| formula | space group | theory | heat of formation [eV per atom] |
|---|---|---|---|
| TiRuSi | P-62m | mBEEF | -0.9 |